a-Al₃O₃N, one triplet O2 molecule, energetically preferred site in one glass model, centered 2.13 Å from the nearest atom of the unperturbed network, closest approach O–Al at 2.28 Å
functional: PBE0-D3(BJ) on r²SCAN+rVV10 geometries
remark: not checked against measurements; a learned potential made the glass; bonds of the glass change; the search can miss sites where the gas takes an electron or reacts; the gas is partly an ion, which semilocal DFT favours
solution energy (relative to the free gas, negative if bound): 1.67 eV

V2AlC in P63/mmc, Bi on C's site
functional: RPBE on r²SCAN geometries
remark: not checked against measurements
solution energy of Bi relative to bulk Bi and diamond: 10.05 eV